When an ordered monolayer of the carboxylic acid C11H5F17O2 (R-COOH → RCOO* + H*, R = 1H,1H,2H,2H-perfluorodecyl, H* on a surface anion) on TiO2(101) (anatase, clean surface) (molecular coverage 3.45 nm⁻², 2 per periodic cell) is calculated with rev-vdW-DF2 (remark: this kind of calculation missed its lab check; such tilts were far too large), the average tail tilt angle from the surface normal is 28.5 degrees. We ran rev-vdW-DF2 on an ordered monolayer of the thiol C12H10S (R-SH → RS* + ½ H2, R = biphenyl-4-yl) on pristine Cu(100) (molecular coverage 5.26 nm⁻², 2 per periodic cell) (remark: this kind of calculation missed its lab check; without the metal adatoms that real thiolates bind; such tilts were far too large) and found that its average tail tilt angle from the surface normal is 6 degrees. We ran rev-vdW-DF2 on an ordered monolayer of the sulfonic acid C6H6O3S (R-SO3H → RSO3* + H*, R = phenyl, H* on a surface anion) on pristine m-HfO2(-111) (molecular coverage 4.58 nm⁻², 2 per periodic cell) (remark: this kind of calculation missed its lab check; such tilts were far too large) and found that its average tail tilt angle from the surface normal is 21.5 degrees. We ran rev-vdW-DF2 on an ordered monolayer of the phosphonic acid C4H11O3P (R-PO(OH)2 → RPO3H* + H*, R = butyl, H* on a surface anion) on alpha-phase Al2O3 with a clean exposed (0001) plane (molecular coverage 3.41 nm⁻², 2 per periodic cell) (remark: this kind of calculation missed its lab check; such tilts were far too large; protons moved, so the layer isn't quite the equation's product; includes a rearrangement of the surface) and found that its average tail tilt angle from the surface normal is 41.5 degrees.